Computed values

| Formula | Symmetry | Method | Formation energy from the elements [eV per atom] |
|---|---|---|---|
| Th2N2Te3 | #71 | r²SCAN+rVV10 | -1.44 |
| Pb4CaTe5 | #166 | r²SCAN+rVV10 | -0.76 |
| MoVCr2O8 | #44 | r²SCAN+U | -2.22 |
| Ni4FeZr | #216 | r2SCAN meta-GGA | -0.27 |